Computed values

product complex of the gas-phase protolysis Ir(Me-amd)(CO)2 + CH3OH → Ir(CH3O)(CO)2 + HMe-amd, singlet; HMe-amd: N,N'-dimethylacetamidine, Me-amd: N,N'-dimethylacetamidinate; ωB97X-D3(BJ); Ir–N separation for the bond that undergoes scission in the reaction: 2.13 Å; Ir–N Mayer BO (bond cleaved in the reaction): 0.43; H–O separation for the bond that undergoes scission in the reaction: 1.67 Å; H–O Mayer BO (bond cleaved in the reaction): 0.14; Ir–O separation for the bond created by the reaction: 2.01 Å; Mayer bond order of the Ir–O bond formed in the reaction: 0.56